rock-salt TiN (Fm-3m), Ru on Ti's site; r²SCAN (remark: not checked against measurements); isotropic principal value of the elastic dipole (positive if it expands the crystal): 1.3 eV